DFT results

Crystal & Space group & Case & Method & Share of the ballistic conductance carried by surface states (over 75% of their weight within 5 Å of the surface) [%] \\
\hline
HfSi2 & Cmcm & free-standing 3.89 nm thick (010) film, 26 atomic layers, both faces Si-terminated and cut 2.10 Å above the next Hf layer, 300 K, current along [001], by projection on atomic spheres & r2SCAN meta-GGA & 28 \\